Calculated properties

ScNiSi3 (space group No. 65) by DFT-r2SCAN → Fermi speed 6.44 10⁵ m/s
Nb2V3Ga (space group No. 38) by DFT-r2SCAN → Fermi speed 2.21 10⁵ m/s
ScHf2Si2 (space group No. 127) by DFT-r2SCAN → Fermi speed 2.90 10⁵ m/s
A15 Ta3Sn by DFT-r2SCAN → Fermi speed 2.84 10⁵ m/s
La7Pt3 (space group No. 186) by DFT-r2SCAN → Fermi speed 1.97 10⁵ m/s
Th2PaPt4 (space group No. 2) by DFT-r2SCAN → Fermi speed 2.44 10⁵ m/s